Simulation summary

Q: What does MS-PBEl give for TaW2B6 (R-3m, no. 166)?
A: The DOS within ~0.4 eV of E_F is 0.324 states/eV per atom and the formation energy referenced to the P6/mmm phases of TaB2 and WB2 is -13.23 meV atom⁻¹.

Q: What does HSE12s give for V_Ge⁰ in Zr8Ge2C3N3 (P-3m1, no. 164) (48-atom supercell)?
A: The DOS within ~0.4 eV of E_F is 0.280 states/eV per atom.

Q: What does r2SCAN give for Hf3PdNiSi3 (Amm2, no. 38)?
A: The DOS within ~0.4 eV of E_F is 0.392 states/eV per atom.

Q: What does HSE06 give for N substituting for O in Li8NbO6 (R-3) (8.33% N) (remark: doubtful: the cells may differ in a second way, such as a distortion that only some of them made, so their differences needn't come from the stated change)?
A: The DOS within ~0.4 eV of E_F is 0.090 states/eV per atom.